DFT results

Task: estimate the DFT (r2SCAN) result for Hg<sub>3</sub>MgSe<sub>4</sub> (I-42m) (carriers: holes, per-atom: 0.1).
Answer: superconducting T<sub>c</sub> at 0.1 holes/atom (r2SCAN) 0.0 K, superconducting T<sub>c</sub> from an anisotropic r2SCAN calculation at a hole concentration of 0.1 per atom 0.0 K, EPC constant λ at a p-type doping level of 0.1 holes/atom (r2SCAN) 0.31 and r2SCAN logarithmically averaged phonon energy ħω_log at a doping of 0.1 holes per atom 5.3 meV